Simulation summary

BiSbSe3 (space group R3m, no. 160) by PBE0 => computed max. energy gap near EF 1.200 eV, computed electronic gap between occupied and empty levels 1.200 eV